Simulation summary

mBEEF gives Ta4SnC2Te (space group No. 187) a near-Fermi-level density of states (DOS, window half-width ≈ 0.2 eV) of 0.454 states/eV per atom.

PBEsol predicts that rock-salt TaC (space group Fm-3m) (-3.6% biaxial strain in the (111) plane, other dimensions held) has a near-Fermi-level density of states (DOS, window half-width ≈ 0.2 eV) of 0.283 states/eV per atom, a mean Fermi velocity ⟨vF⟩ of 10.22 10⁵ m/s, an energy difference ΔE with respect to the unstrained lattice of 78.74 meV per atom and an avg. in-plane stress (+ = tension) of -34.72 GPa.

LDA predicts that TiMo3 (space group Fm-3m) (at 5 GPa) has a near-Fermi-level density of states (DOS, window half-width ≈ 0.2 eV) of 0.728 states/eV per atom and a mean Fermi velocity ⟨vF⟩ of 6.155 10⁵ m/s.

HSE06 predicts that Pt7Pd2 (space group No. 189) has a near-Fermi-level density of states (DOS, window half-width ≈ 0.2 eV) of 1.278 states/eV per atom, a C11 of 272.7 GPa, a C12 of 303.0 GPa, a C13 of 151.8 GPa, a C33 of 456.7 GPa and a C44 of -13.85 GPa.

MVS gives NbPt2S4Te2 (space group No. 12) a near-Fermi-level density of states (DOS, window half-width ≈ 0.2 eV) of 0.645 states/eV per atom.

PBEsol predicts that Y8Pd (space group No. 189) (-1.6% isotropic strain within the (0001) plane) has a near-Fermi-level density of states (DOS, window half-width ≈ 0.2 eV) of 1.209 states/eV per atom, an energy difference ΔE with respect to the unstrained lattice of 3.793 meV per atom and an avg. in-plane stress (+ = tension) of -1.393 GPa.

PBEsol predicts that Au5Sn (space group C2/m) has a near-Fermi-level density of states (DOS, window half-width ≈ 0.2 eV) of 0.280 states/eV per atom.

vdW-DF3-opt1 gives Sc2Te (space group No. 164) a near-Fermi-level density of states (DOS, window half-width ≈ 0.2 eV) of 1.117 states/eV per atom.

r2SCAN predicts that Nb4W5 (space group No. 139) ([110] axis strained by +3.6%, remaining dimensions unchanged) has a near-Fermi-level density of states (DOS, window half-width ≈ 0.2 eV) of 0.596 states/eV per atom, an energy difference ΔE with respect to the unstrained lattice of 21.87 meV per atom and a uniaxial stress σ (positive in tension) of 11.32 GPa.

r2SCAN+SOC predicts that Sr2LiAuIn4 (space group No. 38) has a near-Fermi-level density of states (DOS, window half-width ≈ 0.2 eV) of 0.390 states/eV per atom.

AM05 gives Ag2Au6GeSb (space group No. 5) (at the lattice parameters of Ag2Au6InSb) a near-Fermi-level density of states (DOS, window half-width ≈ 0.2 eV) of 0.256 states/eV per atom.

r2SCAN predicts that Fe5CoPd2Ni2 (space group No. 123) (+1% isotropic strain within the (001) plane) has a near-Fermi-level density of states (DOS, window half-width ≈ 0.2 eV) of 0.658 states/eV per atom, a spin polarization ratio near the Fermi energy of -59.91 %, a highest spin moment of any atom of 3.284 μB, an energy difference ΔE with respect to the unstrained lattice of 0.916 meV per atom and an avg. in-plane stress (+ = tension) of 1.322 GPa.

HSEsol+SOC predicts that Zn2InAs2 (space group I4/mmm) has a near-Fermi-level density of states (DOS, window half-width ≈ 0.2 eV) of 0.279 states/eV per atom.

r2SCAN predicts that Cr4Cu2CN (space group No. 25) (+0.75% [001] uniaxial strain) (remark: doubtful) has a near-Fermi-level density of states (DOS, window half-width ≈ 0.2 eV) of 0.703 states/eV per atom, a spin polarization ratio near the Fermi energy of -14.34 % and a highest spin moment of any atom of 2.450 μB.

r2SCAN predicts that MgPt4Zn3 (space group I4/mmm) (+2.4% biaxial strain in the (100) plane, other dimensions held) has a near-Fermi-level density of states (DOS, window half-width ≈ 0.2 eV) of 0.229 states/eV per atom and an avg. in-plane stress (+ = tension) of 8.092 GPa.

PBEsol gives Ba2GaO4 (space group No. 139) a near-Fermi-level density of states (DOS, window half-width ≈ 0.2 eV) of 1.226 states/eV per atom, a Voigt–Reuss–Hill shear modulus of 39.77 GPa, an E_VRH of 105.1 GPa, a C11 of 156.1 GPa, a C12 of 59.46 GPa and a C13 of 73.13 GPa.

HSE06 predicts that Fe7Co (space group I4/mmm) has a near-Fermi-level density of states (DOS, window half-width ≈ 0.2 eV) of 0.391 states/eV per atom, a spin polarization ratio near the Fermi energy of -50.17 % and a highest spin moment of any atom of 2.956 μB.

HISS predicts that TiSnS2Se2 (space group No. 8) ([010] axis strained by -2.4%, remaining dimensions unchanged) has a near-Fermi-level density of states (DOS, window half-width ≈ 0.2 eV) of 0.108 states/eV per atom.

LDA gives ZnSe (space group P63/mmc) a near-Fermi-level density of states (DOS, window half-width ≈ 0.2 eV) of 0.174 states/eV per atom and a mean Fermi velocity ⟨vF⟩ of 3.681 10⁵ m/s.

TM gives Hf2Ir2Zn (space group P4/mbm) a near-Fermi-level density of states (DOS, window half-width ≈ 0.2 eV) of 0.697 states/eV per atom.

PBEsol predicts that Ti3Ni2Zn (space group No. 123) (shear strain of +0.75% between the [001] and [110] directions) has a near-Fermi-level density of states (DOS, window half-width ≈ 0.2 eV) of 1.305 states/eV per atom, an energy difference ΔE with respect to the unstrained lattice of 0.101 meV per atom and a shear stress component of 0.451 GPa.

PBEsol gives PtO (space group Fm-3m) a near-Fermi-level density of states (DOS, window half-width ≈ 0.2 eV) of 0.567 states/eV per atom, a mean Fermi velocity ⟨vF⟩ of 7.952 10⁵ m/s and an energy difference ΔE with respect to the P42/m phase of 747.5 meV per atom.

HSE06 predicts that Ni2Ag3 (space group Immm) (on the lattice of Ni2Cu3) has a near-Fermi-level density of states (DOS, window half-width ≈ 0.2 eV) of 0.364 states/eV per atom.

vdW-DF predicts that Ti2BiSb3 (space group No. 42) ((001) biaxial strain, ε∥ = +1%, ε⊥ = 0) has a near-Fermi-level density of states (DOS, window half-width ≈ 0.2 eV) of 0.441 states/eV per atom, an energy difference ΔE with respect to the unstrained lattice of 2.433 meV per atom and an avg. in-plane stress (+ = tension) of 1.514 GPa.

rSCAN gives Hf6PtAl2 (space group No. 189) (+1.6% [1-100] uniaxial strain) a near-Fermi-level density of states (DOS, window half-width ≈ 0.2 eV) of 0.741 states/eV per atom, an energy difference ΔE with respect to the unstrained lattice of 2.496 meV per atom and a uniaxial stress σ (positive in tension) of 2.532 GPa.

PBEsol predicts that YLuBi (space group No. 129) has a near-Fermi-level density of states (DOS, window half-width ≈ 0.2 eV) of 0.771 states/eV per atom.

PBEsol predicts that MnFePt2Ni4 (space group No. 25) ((001) biaxial strain, ε∥ = +1.6%, ε⊥ = 0) has a near-Fermi-level density of states (DOS, window half-width ≈ 0.2 eV) of 0.811 states/eV per atom, a spin polarization ratio near the Fermi energy of -25.69 %, a highest spin moment of any atom of 3.431 μB and an avg. in-plane stress (+ = tension) of 7.121 GPa.

LDA predicts that ScPd6Ge2 (space group No. 189) has a near-Fermi-level density of states (DOS, window half-width ≈ 0.2 eV) of 0.306 states/eV per atom.

HSE06 predicts that Ir3Pt4 (space group No. 44) has a near-Fermi-level density of states (DOS, window half-width ≈ 0.2 eV) of 1.034 states/eV per atom.

PBEsol gives W3Pb (space group No. 223) (+0.5% isotropic strain within the (111) plane) a near-Fermi-level density of states (DOS, window half-width ≈ 0.2 eV) of 0.569 states/eV per atom, an energy difference ΔE with respect to the unstrained lattice of 0.711 meV per atom and an avg. in-plane stress (+ = tension) of 1.401 GPa.

HSE06 predicts that AgSbTe2 (space group No. 65) has a near-Fermi-level density of states (DOS, window half-width ≈ 0.2 eV) of 0.260 states/eV per atom and a mean Fermi velocity ⟨vF⟩ of 8.900 10⁵ m/s.

r2SCAN predicts that IrSi (space group No. 194) has a near-Fermi-level density of states (DOS, window half-width ≈ 0.2 eV) of 0.329 states/eV per atom, a mean Fermi velocity ⟨vF⟩ of 8.909 10⁵ m/s, a Voigt–Reuss–Hill shear modulus of 86.73 GPa, an E_VRH of 231.5 GPa, a C11 of 289.3 GPa and a C12 of 207.8 GPa.